bare (101) surface of anatase TiO₂, Ti atom (bonded to 4 Cl, and to 2 O of the surface) of intact adsorbed TiCl4, surface coverage 0.86 nm⁻² / HSE06 ΔSCF on r²SCAN+rVV10 geometries (remark: its lab check passed, but had no case like this; less sure for a transition metal in a compound) / XPS chemical shift of Ti 2p3/2 from the substrate component: -0.15 eV
bare TiN (100) substrate, surface Ti atom (bonded to 5 N, and to F of the adsorbate; 0.1 Å below the adsorbate-free surface's top heavy atom) beside intact adsorbed CH3F, surface coverage 0.86 nm⁻² / PBEsol ΔSCF on r²SCAN+rVV10 geometries (remark: its lab check passed, but had no case like this) / XPS chemical shift of Ti 2p3/2 from the substrate component: 0.11 eV